crystal, space group, case, theory, remark, result
rhombohedral ZrSHCl, R3m, uniaxial strain ∥ [1-100]: -1.2%, DD-r2SCANH, -, theoretical E_g (direct) 3.430 eV
monoclinic Pb5HgTe6, C2/m, -, DFT-r2SCAN, without LO-TO splitting, highest phonon wavenumber at q = 0 (without LO–TO splitting) 110 cm-1